DFT results

1. K₂PbBe₂F₈ (R3̄m, No. 166), negative charge carriers (e⁻): HSE06 + spin-orbit coupling thermopower S with 1e+18 carriers/cm³ at 300 K -713 uV/K, thermopower S with 1e+19 carriers/cm³ at 300 K -515 uV/K, thermopower S with 1e+20 carriers/cm³ at 300 K -318 uV/K, thermopower S with 1e+21 carriers/cm³ at 300 K -133 uV/K
2. Ti3Al (P63/mmc): r²SCAN superconducting Tc (mu* = 0.10) 0.00 K, superconducting Tc (mu* = 0.16) 0.00 K
3. OsGa₃ (P4₂/mnm, No. 136), at T = 600 K: r²SCAN κL 3.2 W/mK, isotope-pure lattice thermal conductivity (LTC) 3.3 W/mK, κL at 100 nm grain size 2.3 W/mK, thermal diffusivity due to phonons 1.4 mm²/s, CV per unit volume 2.29 MJ/(m³ K), anharmonic phonon linewidth as a percentage of phonon frequency (weighted by heat capacity) 2.5
4. famatinite Cu3SbS4 (I-42m), holes: HSE06 + spin-orbit coupling thermopower S with 1e+18 carriers/cm³ at 600 K 156 uV/K, thermopower S with 1e+19 carriers/cm³ at 600 K 440 uV/K, thermopower S with 1e+20 carriers/cm³ at 600 K 268 uV/K
5. W₃O₈ (Pbam, No. 55): r2SCAN+U centroid of the W-projected phonon DOS 196 cm⁻¹, centroid of the O-projected phonon DOS 457 cm⁻¹
6. Hg₃SeS₂ (Cc, No. 9): r2SCAN+rVV10 wavenumber shift per unit pressure of the highest-lying mode 7.9 cm-1/GPa, mode Grüneisen parameter γ(ω_max) 1.67, lowest Grüneisen parameter among modes from 50 cm-1 upward 1.1, modulus of volume elasticity 59 GPa
7. BiGaS₃ (Ama2, No. 40): r2SCAN+rVV10 shortest Ga–S distance 2.23 angstrom, shortest Bi–S distance 2.69 angstrom
8. MgBeSi₂As₄ (I4̄, No. 82): r²SCAN vibrational free energy F_vib at T = 50 K 48 meV per atom, vibrational free energy F_vib at T = 100 K 45 meV per atom, vibrational free energy F_vib at T = 200 K 32 meV per atom, vibrational free energy F_vib at T = 298 K 10 meV per atom, vibrational free energy F_vib at T = 600 K -97 meV per atom, vibrational free energy F_vib at T = 1000 K -297 meV per atom
9. BaTe₃ (P4̄2₁m, No. 113): r2SCAN and r2SCAN+rVV10 refractive index for light polarized perpendicular to the c axis 3.251, refractive index nc (E ∥ c) 3.554
10. orthorhombic Fe₃B: r²SCAN vibrational free energy F_vib at T = 50 K 55 meV per atom, vibrational free energy F_vib at T = 100 K 54 meV per atom, vibrational free energy F_vib at T = 200 K 45 meV per atom, vibrational free energy F_vib at T = 298 K 27 meV per atom, vibrational free energy F_vib at T = 600 K -66 meV per atom, vibrational free energy F_vib at T = 1000 K -247 meV per atom
11. ordered Hf₀.₅Ti₀.₅O₂ (P2₁2₁2, No. 18): r²SCAN C44 86.4 GPa, C55 93.3 GPa, C66 122 GPa
12. In₂Se₃ (Imm2, No. 44), at T = 300 K: r2SCAN+rVV10 cubic anharmonic force as a percentage of the harmonic force at classical thermal displacements 20, % of heat-carrying phonon scattering from 4ph processes 28, percentage of κ_lat carried by phonon coherences 2